Simulation summary

A-type O3Y2 (P-3m1, trigonal), +2.25% uniaxial strain along [1-100], other dimensions held
functional: r2SCAN
strain energy per atom: 5.162 meV atom⁻¹
uniaxial stress (tension positive): 5.598 GPa

HgTe (P42/mnm, tetragonal), +0.5% biaxial strain in the (001) plane
functional: PBE0
strain energy per atom: 0.315 meV atom⁻¹
average in-plane stress (σxx + σyy)/2 (tensile > 0): 0.271 GPa

chalcopyrite As2MgSi (I-42d, tetragonal), +3% biaxial strain in the (001) plane, other dimensions held
functional: SevenNet-l3i5+D3(BJ) (machine-learned potential)
strain energy per atom: 18.21 meV atom⁻¹
average in-plane stress (σxx + σyy)/2 (tensile > 0): 3.966 GPa

As2Na2Th (P-3m1, trigonal), +1.2% biaxial strain in the (11-20) plane
functional: r2SCAN
strain energy per atom: 2.163 meV atom⁻¹
average in-plane stress (σxx + σyy)/2 (tensile > 0): 1.062 GPa

P2PbZn (I-42d, tetragonal), +3% biaxial strain in the (001) plane
functional: r2SCAN
strain energy per atom: 12.16 meV atom⁻¹
average in-plane stress (σxx + σyy)/2 (tensile > 0): 2.624 GPa

wolframite NiO4W, +0.75% biaxial strain in the (010) plane
functional: MACE-MPA-0 (machine-learned potential)
remark: not the ground state
strain energy per atom: 1.012 meV atom⁻¹
average in-plane stress (σxx + σyy)/2 (tensile > 0): 1.896 GPa

B2NP (P3m1, trigonal), +2% biaxial strain in the (10-10) plane
functional: N12
strain energy per atom: 11.60 meV atom⁻¹
average in-plane stress (σxx + σyy)/2 (tensile > 0): 10.89 GPa

CGe2Si4Sn (Cm, monoclinic), -3% biaxial strain in the (001) plane
functional: HISS
remark: doubtful
strain energy per atom: 19.19 meV atom⁻¹

GeSi7 (P-4m2), -4.5% uniaxial strain along [001]
functional: GFN1-xTB (tight binding)
strain energy per atom: 11.68 meV atom⁻¹
uniaxial stress (tension positive): -3.548 GPa

half-Heusler PdSbSc (F-43m, cubic), +1% biaxial strain in the (001) plane
functional: PBEsol
strain energy per atom: 1.979 meV atom⁻¹
average in-plane stress (σxx + σyy)/2 (tensile > 0): 1.579 GPa

ordered BaMgSe0.5S1.5 (Pmm2, orthorhombic), +2% uniaxial strain along [001]
functional: r2SCAN
strain energy per atom: 2.506 meV atom⁻¹
uniaxial stress (tension positive): 1.498 GPa

ordered In0.25Ga0.75P0.25Sb0.5As0.25 (Pmm2, orthorhombic), -2% uniaxial strain along [001]
functional: r2SCAN
strain energy per atom: 2.232 meV atom⁻¹
uniaxial stress (tension positive): -1.324 GPa

Ba2Bi2O2S3 (C2/m, monoclinic), -2.25% biaxial strain in the (100) plane
functional: CHGNet 0.3.0 (machine-learned potential)
strain energy per atom: 1.874 meV atom⁻¹
average in-plane stress (σxx + σyy)/2 (tensile > 0): -0.523 GPa

In2TeS (Pmn21), +2% uniaxial strain along [001]
functional: LDA
remark: doubtful: it relaxed to a cell whose proportions differ from the given one's by over 8%
strain energy per atom: 2.627 meV atom⁻¹
uniaxial stress (tension positive): 1.537 GPa

wurtzite InN (P63mc, hexagonal), -2.4% uniaxial strain along [11-20]
functional: PBE0
strain energy per atom: 5.175 meV atom⁻¹
uniaxial stress (tension positive): -4.359 GPa

Ge8SiSn3 (P3m1, trigonal), +6.75% shear strain between [11-20] and [0001]
functional: PET-MAD-S 1.6 (machine-learned potential)
strain energy per atom: 10.30 meV atom⁻¹
shear component of the stress tensor: 1.935 GPa

α-BeO, +1.5% biaxial strain in the (11-20) plane, other dimensions held
functional: Tersoff (force field)
strain energy per atom: 5.485 meV atom⁻¹
average in-plane stress (σxx + σyy)/2 (tensile > 0): 7.662 GPa

ordered Sn0.5Ge0.5Se0.5Te0.5 (P21/m, monoclinic), -1% uniaxial strain along [010]
functional: optB88-vdW
strain energy per atom: 0.396 meV atom⁻¹
uniaxial stress (tension positive): -0.434 GPa

In2MgSe4 (I-42m, tetragonal), +1.6% biaxial strain in the (110) plane, other dimensions held
functional: PBEsol
strain energy per atom: 3.163 meV atom⁻¹
average in-plane stress (σxx + σyy)/2 (tensile > 0): 1.099 GPa

ordered Sc0.75Al0.25N (C2/m, monoclinic), +1.5% biaxial strain in the (001) plane, other dimensions held
functional: PBEsol
strain energy per atom: 7.379 meV atom⁻¹
average in-plane stress (σxx + σyy)/2 (tensile > 0): 7.606 GPa

L12 Pd3Sn (Pm-3m, cubic), +2% biaxial strain in the (110) plane
functional: r2SCAN
strain energy per atom: 9.976 meV atom⁻¹
average in-plane stress (σxx + σyy)/2 (tensile > 0): 4.873 GPa

MgHgZnCdTe4 (Cm), -1% biaxial strain in the (010) plane
functional: r2SCAN+D4+SOC
strain energy per atom: 1.372 meV atom⁻¹
average in-plane stress (σxx + σyy)/2 (tensile > 0): -0.667 GPa

SrAg2S2 (I41/amd), -1% uniaxial strain along [110]
functional: PBEsol
strain energy per atom: 0.244 meV atom⁻¹
uniaxial stress (tension positive): -0.342 GPa

Na2AgCl3 (Immm), +2% biaxial strain in the (001) plane, other dimensions held
functional: PBEsol
strain energy per atom: 3.781 meV atom⁻¹
average in-plane stress (σxx + σyy)/2 (tensile > 0): 1.356 GPa

C2SiTi (P63mc, hexagonal), -4.5% biaxial strain in the (10-10) plane
functional: PBEsol
strain energy per atom: 49.64 meV atom⁻¹
average in-plane stress (σxx + σyy)/2 (tensile > 0): -15.42 GPa

ordered Mg0.2Hg0.8Se0.8Te0.2 (I-4m2, tetragonal), +3.6% biaxial strain in the (001) plane, other dimensions held
functional: PET-OMat-S (machine-learned potential)
strain energy per atom: 20.08 meV atom⁻¹
average in-plane stress (σxx + σyy)/2 (tensile > 0): 2.659 GPa

BrHSeTl2 (P21/m, monoclinic), +2.4% biaxial strain in the (001) plane
functional: r2SCAN+rVV10
strain energy per atom: 2.088 meV atom⁻¹
average in-plane stress (σxx + σyy)/2 (tensile > 0): 0.506 GPa

delafossite AgAlO2 (R-3m, rhombohedral), -1% biaxial strain in the (0001) plane
functional: PET-OMat-S+D3(BJ) (machine-learned potential)
strain energy per atom: 2.581 meV atom⁻¹
average in-plane stress (σxx + σyy)/2 (tensile > 0): -3.832 GPa

ordered In0.2Ga0.8P0.4As0.6 (R3m, rhombohedral), -2.4% biaxial strain in the (0001) plane
functional: PBEsol
strain energy per atom: 13.61 meV atom⁻¹
average in-plane stress (σxx + σyy)/2 (tensile > 0): -4.158 GPa

ordered Na0.5Li0.5InTe2 (I-4, tetragonal), +1.5% shear strain between [001] and [100]
functional: PBEsol
strain energy per atom: 0.260 meV atom⁻¹
shear component of the stress tensor: 0.159 GPa

CsRbV2N4 (F-43m), -1% uniaxial strain along [110]
functional: PET-OMAD-S (machine-learned potential)
strain energy per atom: 0.572 meV atom⁻¹
uniaxial stress (tension positive): -1.061 GPa

ordered Mg0.5Zn0.5Se (R-3m, rhombohedral), +2% biaxial strain in the (0001) plane, other dimensions held
functional: r2SCAN
strain energy per atom: 8.159 meV atom⁻¹
average in-plane stress (σxx + σyy)/2 (tensile > 0): 3.290 GPa